Crystal; Space group; Method; Remark; Energy of mixing ΔE_mix (reference states: TiRh2Si and TiRh2Ge, both in space group I4/mmm) [meV per atom]
Ti2Rh4SiGe; Cmmm; LDA (VWN); doubtful: it includes the strain energy of another functional's geometry; 1.356